We ran one-shot HSE06 on r²SCAN+rVV10 orbitals and geometries on a free-standing (111) slab of monoclinic (P21/c) ZrO2 with 8 cation layers (bare) (remark: not checked against measurements; the k-mesh can miss a band edge) and found that its ionisation energy (mean of both faces) is 7.86 eV, its electron affinity averaged over both surfaces is 2.58 eV and its computed bandgap (counting any surface states) is 5.28 eV. When a freestanding Hf0.5Zr0.5O2 membrane with (110) faces and 8 cation layers, derived from the polar oIII polymorph (Pca2_1) (polar axis c, Hf and Zr in alternate planes, with 5 H2O taken up on each face per 37 Å² cell) is calculated with one-shot HSE06 on r²SCAN+rVV10 orbitals and geometries (remark: not checked against measurements; some molecules are loosely bound and turn easily; sensitive to the arrangement of H; the k-mesh can miss a band edge), the ionisation energy (mean of both faces) is 6.56 eV, the electron affinity averaged over both surfaces is 0.60 eV and the computed bandgap (counting any surface states) is 5.96 eV. When a freestanding ZrO2 membrane with (100) faces and 6 cation layers, derived from the polar oIII polymorph (Pca2_1) (polar axis c, 1×2 cell, bare, doped with 2 Al for Zr and 1 O vacancy per 51 Å² cell, dopants in the second cation layer) is calculated with r²SCAN+rVV10 (remark: not checked against measurements; the doped film is only metastable; the k-mesh can miss a band edge), the ionization energy of the surface near the dopants is 7.42 eV, the ionisation energy of the far face is 7.53 eV, the χ (dopant-side surface) is 3.47 eV, the electron affinity (E_vac − EC), far face is 3.58 eV and the computed bandgap (counting any surface states) is 3.95 eV. We ran one-shot HSE06 on r²SCAN+rVV10 orbitals and geometries on a free-standing (01-11) film of 3 cation layers cut from hexagonal (P-3m1) La2O3 (indexed on a 3.9 × 3.9 × 6.1 Å cell, bare) (remark: not checked against measurements; the k-mesh can miss a band edge) and found that its ionisation energy (mean of both faces) is 5.72 eV, its electron affinity averaged over both surfaces is 1.06 eV and its computed bandgap (counting any surface states) is 4.66 eV. When a freestanding HfO2 membrane with (111) faces and 4 cation layers, derived from the polar oIII polymorph (Pca2_1) (polar axis c, with 4 H2O taken up on each face and 1 × (H⁺ taken off on the positive face and H⁺ added on the negative face) per 45 Å² cell) is calculated with one-shot HSE06 on r²SCAN+rVV10 orbitals and geometries (remark: not checked against measurements; some molecules are loosely bound and turn easily; sensitive to the arrangement of H; the k-mesh can miss a band edge), the IE (positive polar face) is 6.94 eV and the ionisation potential at the negatively polarised face is 6.00 eV. When a free-standing (0001) film of 12 cation layers cut from layered hexagonal (P63/mmc) AlN (indexed on a 3.3 × 3.3 × 4.1 Å cell, bare) is calculated with one-shot HSE06 on r²SCAN+rVV10 orbitals and geometries (remark: not checked against measurements; the k-mesh can miss a band edge), the ionisation energy (mean of both faces) is 5.77 eV, the electron affinity averaged over both surfaces is 1.42 eV and the computed bandgap (counting any surface states) is 4.36 eV. When a freestanding GaN thin film with (10-10) orientation and 7 cation layers derived from the wurtzite structure (P63mc) (bare) is calculated with one-shot HSE06 on r²SCAN+rVV10 orbitals and geometries (remark: this method missed its lab check; the k-mesh can miss a band edge), the IP (bulk VBM, average of both sides) is 6.59 eV. We ran r²SCAN+rVV10 on an unsupported 6-cation-layer slab model of the rutile (P42/mnm) TiO2 (101) surface (2×1 cell, with 2 × (O replaced by 2 F) on each face per 50 Å² cell) (remark: not checked against measurements; the k-mesh can miss a band edge) and found that its ionisation energy (mean of both faces) is 8.26 eV, its electron affinity averaged over both surfaces is 5.83 eV and its computed bandgap (counting any surface states) is 2.43 eV. We ran r²SCAN+rVV10 on a free-standing (001) film of 3 cation layers cut from β (C2/m) Ga2O3 (indexed on a 12.2 × 3.0 × 5.8 Å cell, bare) (remark: the same calculation in HSE06 missed its lab check; it may have no barrier to the lower form; only metastable; the k-mesh can miss a band edge) and found that its bulk-referenced ionization potential on the side with the higher vacuum level is 8.31 eV and its bulk-referenced ionization potential on the side with the lower vacuum level is 8.20 eV. We ran one-shot HSE06 on r²SCAN+rVV10 orbitals and geometries on a freestanding (101)-oriented tetragonal HfO2 (P42/nmc) thin film with a thickness of 6 cation layers (indexed on a 3.6 × 3.6 × 5.2 Å cell, 1×2 cell, bare, doped with 2 Y for Hf and 1 O vacancy per 89 Å² cell, dopants in the second cation layer) (remark: not checked against measurements; the doped film is only metastable; the k-mesh can miss a band edge) and found that its ionization energy of the surface near the dopants is 7.63 eV, its ionisation energy of the far face is 8.00 eV, its χ (dopant-side surface) is 1.63 eV, its electron affinity (E_vac − EC), far face is 2.00 eV and its computed bandgap (counting any surface states) is 6.00 eV. When a free-standing (-111) film of 6 cation layers cut from monoclinic (P21/c) Hf0.5Zr0.5O2 (Hf and Zr in alternate planes, bare, doped with 2 Y for Hf and 1 O vacancy per 44 Å² cell, dopants in the outermost cation layer) is calculated with r²SCAN+rVV10 (remark: not checked against measurements; the k-mesh can miss a band edge), the ionization energy of the surface near the dopants is 5.71 eV, the ionisation energy of the far face is 6.83 eV, the χ (dopant-side surface) is 1.79 eV, the electron affinity (E_vac − EC), far face is 2.91 eV and the computed bandgap (counting any surface states) is 3.92 eV. When a freestanding HfO2 membrane with (100) faces and 6 cation layers, derived from the polar oIII polymorph (Pca2_1) (polar axis c, 1×2 cell, bare, doped with 1 Ti for Hf per 51 Å² cell, dopants in the second cation layer) is calculated with one-shot HSE06 on r²SCAN+rVV10 orbitals and geometries (remark: not checked against measurements; the k-mesh can miss a band edge), the ionization energy of the surface near the dopants is 8.41 eV, the ionisation energy of the far face is 8.42 eV, the χ (dopant-side surface) is 3.40 eV, the electron affinity (E_vac − EC), far face is 3.41 eV and the computed bandgap (counting any surface states) is 5.01 eV.